Computed values

## In replacing P near the interface of Al2O3 on In-terminated InP(001), 4.7 Å into the InP from interface 2, the lower cation-terminated (001) face of InP against Al2O3, at a site bonded to 4 In
HSE06 results
remark: one site in one model
total spin magnetic moment (q = +2): 0.00 μB
distance from the In atom to its nearest bonded neighbor, P, in the +2 charge state: 2.684 angstrom
IAO charge on the indium atom (q = +2): 0.06 e

## N vacancy close to the GaN(0001)/Al2SiO5 interface, 4.1 Å into the GaN from interface 1, the Ga face, (0001), of GaN against Al2SiO5, at a site bonded to 4 Ga
HSE06 results
remark: one site in one model
total spin magnetic moment (q = +1): 0.00 μB
closest Ga–Ga distance across the vacancy at charge +1: 3.11 angstrom

## interstitial O near the interface of SiO2 on Si(110), 1.2 Å into the Si from interface 2, bonded to 2 Si at charge 0, bonded to 2 Si at charge -2
HSE06 results
remark: one site in one model
total spin magnetic moment (q = 0): 0.00 μB
distance from the O atom to its nearest bonded neighbor, Si, in the 0 charge state: 1.608 angstrom
IAO charge on the oxygen atom (q = 0): -0.90 e

## V_O near the orthorhombic HfO2(100)/amorphous SiO2 interface, 1.8 Å into the orthorhombic HfO2 from interface 2, at a site bonded to 3 Hf
HSE06 results
remark: one site in one model
total spin magnetic moment (q = 0): 0.00 μB
closest Hf–Hf distance across the vacancy at charge 0: 3.23 angstrom

## SiO2 on Si0.75Ge0.25(001) coherently strained to Si, Si dangling bond (backed by two Si and one Ge, a model of the Pb1 centre) with B in place of the Si near the interface, 1.0 Å into the Si0.75Ge0.25 from interface 1
HSE06 results
remark: one site in one model
total spin magnetic moment (q = -1): 1 μB
distance from the B atom to its nearest bonded neighbor, Si, in the -1 charge state: 1.975 angstrom
IAO charge on the boron atom (q = -1): -0.81 e
Hirshfeld spin moment of the B atom carrying the most spin, charge state -1: 0.44 μB

## one Se atom on free-standing monolayer 1H-WS2 lacking two S atoms, one from each face and as near each other as possible, at the transition state for passing through
HSE06-D3(BJ) on r2SCAN+rVV10 geometries results
remark: bonds of the sheet break open
net spin moment: 2 μB
calculated E_gap(Γ) for a sheet supercell of 79 atoms: 1.40 eV

## silicon substituted for carbon near the interface of Al2O3 with the (0001) face of 4H-SiC, 5.8 Å into the 4H-SiC from interface 2, the C face, (000-1), of 4H-SiC against Al2O3, at a site bonded to 4 Si
HSE06 results
remark: one site in one model
total spin magnetic moment (q = 0): 0.00 μB
closest-neighbor bond length of the Si atom, to another Si, charge state 0: 2.153 angstrom
IAO charge on the silicon atom (q = 0): -0.26 e

## one O2 molecule on suspended graphene containing a double vacancy whose 4 edge atoms are replaced by N, in its physisorption well
RPBE-D3(0) on r2SCAN+rVV10 geometries results
remark: the molecule can also react with the sheet
net spin moment: 2 μB

## C on Ga's site with added H near the interface of Al2O3 on cation-terminated In0.5Ga0.5As(001), 2.9 Å into the In0.5Ga0.5As from interface 1, the upper cation-terminated (001) face of In0.5Ga0.5As against Al2O3
HSE06 results
remark: one site in one model
total spin magnetic moment (q = -2): 0.00 μB

## V_Si-2H complex near the HfO2/Si(001) interface, 3.1 Å into the Si from interface 1, the upper (001) face of Si against HfO2
HSE06 results
remark: one site in one model; the passivant doesn't stay bonded at the defect; its depth differs with its charge
total spin magnetic moment (q = +3): 1 μB
Hirshfeld spin moment of the Si atom carrying the most spin, charge state +3: 0.49 μB

## near-interface oxygen vacancy in a-HfO2/a-Al2O3, 3.0 Å into the amorphous Al2O3 from interface 1, at a site bonded to 3 Al
HSE06 results
remark: one site in one model
total spin magnetic moment (q = 0): 0.00 μB
closest Al–Al distance across the vacancy at charge 0: 2.90 angstrom

## interstitial N near the interface of HfO2/SiO2 on Si(001) (model 2), 0.3 Å into the amorphous SiO2 from interface 3, the second interface of SiO2 with HfO2, bonded to 1 Hf + 1 O + 1 Si at charge 0, bonded to 1 O + 2 Si at charge -1
HSE06 results
remark: one site in one model; its depth differs with its charge
total spin magnetic moment (q = -1): 0.00 μB
distance from the N atom to its nearest bonded neighbor, O, in the -1 charge state: 1.439 angstrom
IAO charge on the nitrogen atom (q = -1): -0.68 e

## nitrogen substituting for oxygen together with added fluorine near the amorphous SiO2/amorphous InGaZnO4 interface, 6.5 Å into the amorphous InGaZnO4 from interface 1
HSE06 results
remark: one site in one model
total spin magnetic moment (q = +6): 0.00 μB

## O vacancy close to the GaN(0001)/HfO2 interface, 3.5 Å into the amorphous HfO2 from interface 2, the N face, (000-1), of GaN against HfO2, at a site bonded to 4 Hf
HSE06 results
remark: one site in one model
total spin magnetic moment (q = 0): 0.00 μB
closest Hf–Hf distance across the vacancy at charge 0: 3.03 angstrom

## one H atom on free-standing monolayer h-BN with a 21.8° tilt boundary of pentagons and heptagons, with B-B bonds, the relaxed defect's two sides differ, and one is called the upper, where it lands from above
rev-vdW-DF2 on r2SCAN+rVV10 geometries results
net spin moment: 1 μB

## interstitial H near the Ge(001)/GeO2 interface, 0.3 Å into the amorphous GeO2 from interface 2, bonded to 1 O at charge +1, bonded to 1 O at charge -1
HSE06 results
remark: one site in one model; the H stays a proton, with its electrons on the stack's own atoms
total spin magnetic moment (q = 0): 1 μB
distance from the H atom to its nearest bonded neighbor, O, in the 0 charge state: 0.977 angstrom
IAO charge on the hydrogen atom (q = 0): 0.39 e
Hirshfeld spin moment of the Ge atom carrying the most spin, charge state 0: 0.39 μB